DFT results

HSE06 ΔSCF predicts that a Zn atom (bonded to 4 O at 1.96 to 2.02 Å; 2.5 Å from the defect's centre; 3.9 Å into the amorphous InGaZnO4 from the interface) at an O vacancy with added H (charge +3; 1.6 Å into the amorphous InGaZnO4 from the interface) in a stack of amorphous InGaZnO$_{4}$ capped with amorphous Al$_{2}$O$_{3}$ (remark: atoms' shifts narrowly missed their lab check; one small model of the interface; includes a wider rearrangement of the stack; an unsure alignment; atoms move off their sites; the passivant doesn't stay bonded at the defect) has a Zn 2p CLS vs. mean BE inside defect-free a-InGaZnO$_{4}$ of 1.17 eV. LAK ΔSCF on r2SCAN geometries predicts that a Zn atom (neighbours O at 1.99, 2.01 and 2.06 Å; H at 1.56 Å; nearest metal Zn at 3.03 Å; 1.56 Å from the defect) at an O vacancy holding two H (charge 0; as two H on metals; the missing O was bonded to 3 In and 1 Zn; nearest metals In at 2.0 Å, In at 2.1 Å, Zn at 2.5 Å, In at 2.6 Å and Zn at 3.2 Å) in a-InGaZnO (In:Ga:Zn = 2:1:3) (remark: not checked against measurements; a learned potential made the glass) has a Zn 2p BE shift vs. mean Zn BE of the defect-free film of -0.20 eV. LAK ΔSCF on r2SCAN geometries predicts that a Zn atom (neighbours O at 1.96, 1.96 and 2.00 Å; H at 1.71 Å; nearest metal Zn at 3.05 Å; 1.71 Å from the defect) at an O vacancy holding two H (charge 0; as two H on metals; the missing O was bonded to 2 In and 2 Zn; nearest metals Zn at 2.1 Å, In at 2.3 Å, In at 2.5 Å, In at 3.0 Å and Zn at 3.3 Å) in amorphous In-Zn mixed oxide with a molar In-to-Zn ratio of 2:1 (remark: not checked against measurements; a learned potential made the glass; includes a lasting rearrangement of the glass) has a Zn 2p BE shift vs. mean Zn BE of the defect-free film of 0.16 eV. LAK ΔSCF on r2SCAN geometries gives a Zn atom (with a share of the trapped electrons; neighbours O at 1.91, 1.93 and 2.45 Å; nearest metal Ga at 2.39 Å; 2.9 Å from the defect) at interstitial H (charge -1; as a hydroxyl; nearest metals Ga at 2.5 Å, Zn at 2.6 Å, Ga at 2.7 Å, Zn at 2.7 Å and Zn at 2.9 Å) in amorphous Ga-Zn mixed oxide with a molar Ga-to-Zn ratio of 2:1 (remark: not checked against measurements; a learned potential made the glass; metals trap two of the electrons; includes a lasting rearrangement of the glass; without the cell's charged background, about 0.2 eV higher per unit of positive charge) a Zn 2p BE shift vs. mean Zn BE of the defect-free film of -0.31 eV. r2SCAN ΔSCF on HSE06 geometries predicts that a Zn atom (bonded to 5 O at 1.89 to 2.25 Å; 3.0 Å from the defect's centre; 1.1 Å into the amorphous In3GaZn2O8 from the interface) at an O vacancy with added NH (charge +6; 0.7 Å into the amorphous In3GaZn2O8 from the interface) in a stack of amorphous In$_{3}$GaZn$_{2}$O$_{8}$ capped with amorphous HfO$_{2}$ (remark: atoms' shifts narrowly missed their lab check; one small model of the interface; includes a wider rearrangement of the stack; atoms move off their sites; the passivant doesn't stay bonded at the defect; a lower structure may be missing) has an E$_{B}$(Zn 2p, with defect) − E$_{B}$(Zn 2p, same atom without defect) of 1.57 eV. LAK ΔSCF on r2SCAN geometries gives a Zn atom (neighbours O at 1.95, 1.95, 1.97 and 2.09 Å; nearest metal In at 2.85 Å; 2.23 Å from the defect) at an O vacancy (charge +2; the missing O was bonded to 2 In and 2 Zn; nearest metals In at 2.1 Å, Zn at 2.2 Å, In at 2.6 Å, Zn at 2.8 Å and In at 3.4 Å) in a-InGaZnO (In:Ga:Zn = 5:1:3) (remark: not checked against measurements; a learned potential made the glass; without the cell's charged background, about 0.2 eV higher per unit of positive charge) a Zn 2p BE shift vs. mean Zn BE of the defect-free film of 0.55 eV. LAK ΔSCF on r2SCAN geometries gives a Zn atom (neighbours O at 1.90, 1.97 and 2.05 Å; H at 1.65 Å; nearest metal Zn at 2.99 Å; 1.65 Å from the defect) at interstitial H (charge -1; as H on metal; nearest metals Zn at 1.6 Å, Zn at 1.8 Å, Ga at 2.8 Å, Zn at 2.9 Å and Zn at 2.9 Å) in amorphous Ga-Zn mixed oxide with a molar Ga-to-Zn ratio of 1:1 (remark: not checked against measurements; a learned potential made the glass; usually not the lowest form at this charge; without the cell's charged background, about 0.2 eV higher per unit of positive charge) a Zn 2p BE shift vs. mean Zn BE of the defect-free film of -0.48 eV. HSE06 ΔSCF on r2SCAN geometries gives a Zn atom (neighbours O at 1.90, 1.91 and 2.00 Å; nearest metal Zn at 3.03 Å; 2.76 Å from the defect) at an O vacancy (charge +2; the missing O was bonded to 3 In and 1 Zn; nearest metals In at 2.3 Å, In at 2.4 Å, In at 2.7 Å, Zn at 2.8 Å and Zn at 3.2 Å) in amorphous In-Zn mixed oxide with a molar In-to-Zn ratio of 1:5 (remark: not checked against measurements; a learned potential made the glass; without the cell's charged background, about 0.2 eV higher per unit of positive charge) a Zn 2p BE shift vs. mean Zn BE of the defect-free film of 1.05 eV. LAK ΔSCF on r2SCAN geometries predicts that a Zn atom (neighbours O at 1.97, 2.00 and 2.04 Å; H at 1.67 Å; nearest metal Zn at 2.79 Å; 1.67 Å from the defect) at an O vacancy holding one H (charge +1; as H on metal; the missing O was bonded to 4 Zn; nearest metals Zn at 1.9 Å, Zn at 1.9 Å, Zn at 2.4 Å, Zn at 3.1 Å and Zn at 3.2 Å) in amorphous In-Zn mixed oxide with a molar In-to-Zn ratio of 1:2 (remark: not checked against measurements; a learned potential made the glass; without the cell's charged background, about 0.2 eV higher per unit of positive charge) has a Zn 2p BE shift vs. mean Zn BE of the defect-free film of 0.63 eV. LAK ΔSCF on r2SCAN geometries gives a Zn atom (neighbours O at 1.96, 1.98 and 1.99 Å; H at 1.67 Å; nearest metal Zn at 2.96 Å; 1.67 Å from the defect) at interstitial H (charge -1; as H on metal; nearest metals Zn at 1.7 Å, Zn at 1.8 Å, Zn at 2.9 Å, Zn at 3.0 Å and Ga at 3.1 Å) in amorphous Ga-Zn oxide (Ga:Zn = 1:5) (remark: not checked against measurements; a learned potential made the glass; usually not the lowest form at this charge; without the cell's charged background, about 0.2 eV higher per unit of positive charge) a Zn 2p BE shift vs. mean Zn BE of the defect-free film of 0.33 eV. r2SCAN ΔSCF predicts that a Zn atom (neighbours O at 1.94, 1.94 and 2.06 Å; H at 1.58 Å; nearest metal Zn at 2.87 Å; 1.58 Å from the defect) at interstitial H (charge -1; as H on metal; nearest metals Zn at 1.6 Å, In at 2.0 Å, Zn at 2.7 Å, Zn at 2.8 Å and Zn at 3.1 Å) in a-InGaZnO (In:Ga:Zn = 4:2:3) (remark: not checked against measurements; a learned potential made the glass; usually not the lowest form at this charge; includes a lasting rearrangement of the glass; without the cell's charged background, about 0.2 eV higher per unit of positive charge) has a Zn 2p BE shift vs. mean Zn BE of the defect-free film of 0.11 eV. r2SCAN ΔSCF gives the nearest metal to an H on metal at an O vacancy holding one H (charge -1; with two electrons trapped on metals) in a-InGaZnO (In:Ga:Zn = 2:1:1) (remark: not checked against measurements; a learned potential made the glass; without the cell's charged background, about 0.2 eV higher per unit of positive charge; most sites may ionize in a larger cell; some sites include a lasting rearrangement of the glass; most sites are probably less stable than at charge +1) a lower end of the range of Zn 2p binding-energy shifts ΔE$_{b}$ at 13 Zn sites (zero at the Zn mean of the film without defects) of -0.48 eV, a highest zinc 2p binding-energy shift among the 13 sites occupied by zinc, with that element's mean in the defect-free film taken as zero of 0.42 eV, a Zn 2p core-level binding energy shift relative to the Zn average in the defect-free film, averaged over the 9 sites bonded to 3 O and 1 H of 0.11 eV and a Zn 2p core-level binding energy shift relative to the Zn average in the defect-free film, averaged over the 4 sites bonded to 4 O and 1 H of -0.21 eV.